First-principles data

Task: estimate the r2SCAN result for Nb2MoRu9 in P-3m1.
Answer: cell volume per atom 14.3 Å3/atom